Computed values

* uncovered (111) face of copper, C atom (bonded to H, N and 2 C; one of 2 alike) of intact adsorbed (di-sec-butylamino)silane, 1.14 nm⁻² coverage: RPBE ΔSCF on r2SCAN+rVV10 geometries (remark: not checked against measurements; the hole is probably overscreened in this small cell) core-level C 1s binding-energy shift (relative to C bonded to H, N and 2 C in gaseous SiH3(NsBu2), after adding the adsorbate-free surface's work function) -0.80 eV